1. excess Cd atom dissolved in fluorosilicate glass (SiOF) at 7% F, total cell charge +2, mean over cells of the lowest-energy site: DFT (r2SCAN) (remark: this method missed its lab check; the glass is a bond-switching model) first-neighbour distance of the Cd atom 2.23 Å